{"formula": "monoclinic HfO2(010) between Pt(111) electrodes", "case": "Hf atom (bonded to 6 O at 1.99 to 2.28 Å; 3.2 Å into the monoclinic HfO2(010) from the electrode's outer plane) in a stack", "xc": "r²SCAN ΔSCF", "remark": "atoms' shifts narrowly missed their lab check; one small model of the interface; the oxide's binding energies are probably too high", "Hf 4f binding energy relative to gas-phase HfF4 (solid referenced to the Fermi level, gas to the vacuum level) [eV]": -9.69}
{"formula": "cubic yttrium sesquioxide", "sg": "Ia-3, no. 206", "case": "oxygen divacancy (VO–VO), charge +1, spin 1/2, about C2 symmetry, nucleus: O with 4 Y at 2.24 to 2.32 Å, 4.5 Å from the atom with the most spin, mean of 2 alike", "xc": "PBEsol on HSE06 geometries", "isotropic ¹⁷O hyperfine constant A_iso [MHz]": -5.20, "anisotropic part b of the ¹⁷O hyperfine interaction (A∥ = a_iso + 2b) [MHz]": -1.47, "CQ(¹⁷O) [MHz]": -0.59, "net spin within the atom's Voronoi cell [electrons]": 0.024}
{"formula": "gaseous Co2(CO)8", "case": "name: dicobalt octacarbonyl", "xc": "ωB97X-D3(BJ)", "zero-point vibrational energy [eV]": 1.866}
{"formula": "dissociation of adsorbed PtO into adsorbed Pt and O on Pt(111)", "xc": "RPBE//rev-vdW-DF2", "remark": "the barrier may be far too high, as the path may not begin at the reactant's lowest pose", "activation barrier relative to the adsorbed reactant [eV]": 1.22}
{"formula": "Co (cobalt metal)", "sg": "Fm-3m, no. 225", "case": "freestanding [100]-oriented nanowire, 0.59 nm in diameter,, 9 atoms per repeat", "xc": "RPBE on rescaled PBEsol geometries", "remark": "this method missed its lab check on elements' work functions", "Φ [eV]": 4.05}
{"formula": "clean AlN(10-10)", "case": "surface N atom (bonded to 3 Al, and to Si of the adsorbate; 0.1 Å above the adsorbate-free surface's top heavy atom) beside reacted SiF4 (split into F3Si (on Al and N) and F (on Al)), coverage 1.08 per nm²", "xc": "r²SCAN ΔSCF on r²SCAN+rVV10 geometries", "remark": "its lab check passed, but had no case like this; other products may be lower", "N 1s core ionization energy (relative to the vacuum level of the surface with no adsorbate, calibrated using one experimental peak) [eV]": 402.58, "N 1s binding energy shift relative to the substrate peak [eV]": 1.47, "ΔBE_initial(N 1s) vs. substrate peak [eV]": 0.93, "final-state term of ΔEB(N 1s) relative to the substrate peak [eV]": 0.54}
{"formula": "corundum (aluminum(III) oxide)", "case": "Ta replacing Al (TaAl), charge +2, no free-carrier scattering, 1e20 defects/cm³, averaged over directions", "xc": "HSE06 (partly with r²SCAN force constants) + T-matrix and Boltzmann transport", "remark": "the same calculation in r2SCAN missed its lab check on dopants that give free carriers; the defect's scattering is probably a little low; may not be converged in the phonon mesh", "κL (300 K, defect IFC perturbation only) [W/(m·K)]": 31.5}
{"formula": "Cl-passivated Si(001)-(2×1)", "case": "neutral Pb atom on Si's site, 2.36 nm² cell", "xc": "r²SCAN+rVV10", "remark": "this method missed its lab check", "E_seg, 9th → 1st (outermost) layer (negative if favorable) [eV]": -0.06, "E_seg(9→2), negative = favourable [eV]": -0.22, "third-layer segregation energy between the dimer rows, referenced to the ninth layer, negative if favourable [eV]": -0.26, "ΔE_seg (L9 → L3, sub-dimer-row site), <0 favourable [eV]": 0.02, "fourth-layer segregation energy between the dimer rows, referenced to the ninth layer, negative if favourable [eV]": -0.24, "fourth-layer segregation energy under a dimer row, referenced to the ninth layer, negative if favourable [eV]": 0.16}
{"formula": "Cu (111), bare", "case": "reaction HfCl4 → HfCl3* + Cl* at a full inhibitor layer of CF3COOH (bound by CF3COOH → C2O2F3* + ½ H2; 6.1 per nm²), 1.48 nm² cell, gas at 10 Pa", "xc": "transition-state theory on rev-vdW-DF2//r²SCAN+rVV10", "remark": "not checked against measurements; the inhibitors move aside, over an unknown barrier; the top may be a constrained point on the way into the layer; with estimated vibrations", "log10 of the surface reaction rate constant relative to the adsorbed state, k in s⁻¹, T = 250 °C": -8.1}
{"formula": "the reaction cyclo[CCH(O)CHCHCHCH2]* + O* → cyclo[CCH(O)CHCHCHCH]* + OH* on Rh(211)", "xc": "harmonic transition-state theory on r²SCAN+rVV10//rev-vdW-DF2", "remark": "the same calculation in rev-vdW-DF2 missed its lab check on barriers; the slab's lower magnetic state isn't used", "200 °C forward rate constant per site at unit coverages, log10(k/s⁻¹)": -0.9, "300 °C forward rate constant per site at unit coverages, log10(k/s⁻¹)": 1.5, "400 °C forward rate constant per site at unit coverages, log10(k/s⁻¹)": 3.2, "log10 kb (s⁻¹ per site, unit coverages) at 300 °C": -3.2}
{"formula": "amorphous SiO2 with a surface OH density of 4.1 nm⁻²", "case": "band of the Si-O stretch of OH bonded to Si (mixed with the bend of OH bonded to Si; the higher in wavenumber of 2 such; one mode per cell) at the reacting site before the step O-SiHCl2* + H2O → O-SiHCl(OH)* + HCl (earlier: SiHCl3 binds at O-H and loses Cl as HCl), 1.5 nm² cell", "xc": "rev-vdW-DF2", "remark": "one small patch, and a learned potential made the glass", "d_avg of the bonds involved in the stretching mode [Å]": 1.604}
{"formula": "gaseous MoCl3(PMe3)2", "case": "name: trichlorobis(trimethylphosphine)molybdenum", "xc": "binary-encounter-Bethe (BEB) theory on Hartree-Fock orbitals with an ωB97M-V threshold", "remark": "not checked against measurements; Hartree-Fock's electronic state may differ from DFT's", "Maxwell-averaged electron ionisation rate coefficient ⟨σv⟩ at Te = 2 eV [m³/s]": 1.1e-15, "Maxwell-averaged electron ionisation rate coefficient ⟨σv⟩ at Te = 3 eV [m³/s]": 8.3e-15, "Maxwell-averaged electron ionisation rate coefficient ⟨σv⟩ at Te = 5 eV [m³/s]": 5.2e-14, "Maxwell-averaged electron ionisation rate coefficient ⟨σv⟩ at Te = 10 eV [m³/s]": 2.7e-13}
{"formula": "In-Ga-Zn oxide (amorphous, 5:1:3 metal atomic ratio)", "case": "O atom (bonded to 1 In, 1 Ga and 1 Zn; 3.21 Å from the defect) at an O vacancy (charge 0; the missing O was bonded to 2 In, 1 Ga and 1 Zn; nearest metals Ga at 1.8 Å, In at 2.1 Å, In at 2.1 Å, Zn at 2.5 Å and Ga at 3.5 Å)", "xc": "HSE06 on r²SCAN geometries", "remark": "such values missed their lab check; a learned potential made the glass", "¹⁷O NMR quadrupolar coupling parameter C_Q [MHz]": 5.29}
{"formula": "clean Si(001)-2×1, with one C atom just under the site", "case": "reaction SiH3CH3(g) → SiH2CH3* + H* (dissociative adsorption) at the two atoms of one dimer (bare Si and bare Si), 2.36 nm² cell", "xc": "transition-state theory on RPBE//r²SCAN+rVV10", "remark": "r2SCAN+rVV10 missed its lab check on barriers", "log10 of the number of barrier crossings per second per free site from the gas at 1 Torr, 400 °C": -0.8, "log10 of the number of barrier crossings per second per free site from the gas at 1 Torr, 600 °C": -0.1, "log10 of the number of barrier crossings per second per free site from the gas at 1 Torr, 800 °C": 0.3, "log10 of the number of barrier crossings per second per free site from the gas at 1 Torr, 1000 °C": 0.6}
{"formula": "Mo(110) with half a monolayer of O adsorbed at three-fold hollows in a (2×1) pattern", "case": "surface Mo atom (bonded to O and 10 Mo, and to C of the adsorbate; 1.1 Å below the adsorbate-free surface's top heavy atom; one of 2 alike) beside reacted AlMe2Cl (split into CH3AlCl (on Mo and O) and CH3 (on Mo)), coverage 0.89 per nm²", "xc": "r²SCAN+rVV10", "remark": "other products may be lower", "d_Mo-O [Å]": 2.23, "lower end of the Mo–Mo bond-length range [Å]": 2.59, "maximum bond distance r_max(Mo–Mo) [Å]": 3.26, "substrate–adsorbate bond distance d(Mo–C) [Å]": 2.66}
{"formula": "polar orthorhombic (Pca21) Hf0.5Zr0.5O2 with Sc on 6.25% of the cation sites and compensating vacancies on 1.56% of the O sites", "case": "stress-free, one quasi-random Hf15Zr15Sc2O63 cell, uniform polarization reversal through the tetragonal structure", "xc": "DFT (PBEsol)", "remark": "the same calculation in r2SCAN+rVV10 missed its lab check; real films switch at far lower fields", "intrinsic switching field from the maximum slope of the energy path, forward [MV/cm]": 11.3, "intrinsic coercive field for backward switching, from the steepest slope of the energy path [MV/cm]": 10.8}
{"formula": "amorphous-phase InGaZnO4", "case": "Ga atom (neighbours O at 1.88, 1.90, 1.95 and 2.01 Å; H at 1.67 Å; nearest metal In at 2.95 Å; 1.67 Å from the defect) at an O vacancy holding two H (charge 0; as two H on metals; the missing O was bonded to 2 In, 1 Ga and 1 Zn; nearest metals Ga at 2.1 Å, In at 2.2 Å, Zn at 2.3 Å, In at 2.5 Å and Zn at 3.2 Å)", "xc": "LAK ΔSCF on r²SCAN geometries", "remark": "not checked against measurements; a learned potential made the glass", "ΔBE(Ga 2p) relative to the Ga mean in the defect-free film [eV]": 0.09}
{"formula": "gaseous BiPh2", "case": "name: diphenylbismuth", "xc": "B2GP-PLYP-D3(BJ)//ωB97X-D3(BJ)", "remark": "not checked against measurements", "vertical ionization potential [eV]": 6.63, "adiabatic ionisation energy [eV]": 6.58, "EA (vertical) [eV]": 1.37, "EA_ad [eV]": 1.48, "first VDE of the corresponding monoanion [eV]": 1.46}
{"formula": "O_i in a TiN(111)/a-HfO2/TiN(111) stack with 5.2 extra O atoms/nm²", "case": "2.5 Å inside the electrode from interface 1, 8.6×10¹³ per cm²", "xc": "HSE06 hybrid DFT", "remark": "one site in one model; only metastable here; includes a wider rearrangement of the stack; run without spin; not checked against measurements", "formation energy with the electron reservoir at the electrode Fermi level and O2 molecules as the atomic reservoir [eV]": 1.00}
{"formula": "the gas-phase reaction SiH3Cl → SiH3 + Cl", "xc": "ωB97M-V//PBE0-D3(BJ)", "enthalpy of bond dissociation at 298 K [kJ mol⁻¹]": 460.5, "ΔrG (298 K, 1 bar) [kJ mol⁻¹]": 421, "ΔrG (500 K, 1 bar) [kJ mol⁻¹]": 394, "ΔrG (700 K, 1 bar) [kJ mol⁻¹]": 367}
{"formula": "F⁻ + OsO2F dissociation channel of isolated OsO2F2⁻", "xc": "ωB97M-V//ωB97X-D3(BJ)", "remark": "not checked against measurements", "0 K dissociation energy [eV]": 3.06}
{"formula": "pristine (-111) facet of m-ZrO2", "case": "O atom (bonded to H and C, and to Zr of the surface; donating an H bond to O) of intact adsorbed EtOH, coverage 0.75 per nm²", "xc": "HSE06 ΔSCF on r²SCAN+rVV10 geometries", "remark": "not checked against measurements", "core-level O 1s binding-energy shift (relative to O bonded to H and C in gaseous EtOH) [eV]": -1.06}
{"formula": "CuBr2 (copper dibromide)", "sg": "C2/m, no. 12", "xc": "optB88-vdW//rev-vdW-DF2", "remark": "not checked against measurements; has imaginary modes; open d shells are described poorly without a U", "harmonic formation free energy at 200 °C relative to solid Cu and gaseous Br2 at 1 bar [eV atom⁻¹]": -0.347, "harmonic formation free energy at 300 °C relative to solid Cu and gaseous Br2 at 1 bar [eV atom⁻¹]": -0.303, "harmonic formation free energy at 400 °C relative to solid Cu and gaseous Br2 at 1 bar [eV atom⁻¹]": -0.261}
{"formula": "In-Ga-Zn oxide (amorphous, 3:1:1 metal atomic ratio)", "case": "O atom (neighbours In at 2.13 Å (which has 5 O), Ga at 2.16 Å (5 O), In at 2.22 Å (5 O), In at 2.27 Å (5 O)), defect-free, quenched sample 2", "xc": "r2SCAN meta-GGA", "remark": "not checked against measurements; a learned potential made the glass", "initial-state O 1s core-level shift (CLS) from the mean O binding energy in the defect-free film [eV]": 0.23}